Simulation summary

[r2SCAN+rVV10] BaTiO3 perovskite with 1 Ca on Ti sites and 1 oxygen vacancy per 8 f.u., most favorable arrangement found, P1 symmetry, no external stress (remark: not checked against measurements; a lower form of the perovskite cell exists; functionals give different space groups): share of O in the valence band edge = 0.98, share of Ti in the conduction band edge = 0.92, share of O in the conduction band edge = 0.06